We ran r2SCAN meta-GGA on S at the (20-21)[1-210] symmetric tilt grain boundary in hcp Ru (1.39 solute atoms per nm²) (remark: this method missed its lab check) and found that its segregation energy from its most stable site in bulk Ru (negative if bound) (most stable site) is -1.59 eV.
We ran RPBE on C diffusion along the coincidence interface of Ru(0001) with Si-terminated 3C-SiC(111) (coincidence-site match of 4:3 surface cells, θ = 30°, SiC strain 1.4%, 1.4%) (remark: the same calculation in r2SCAN missed its lab check; an idealized interface) and found that its segregation energy from its most stable site in bulk Ru (negative if bound) is -0.57 eV.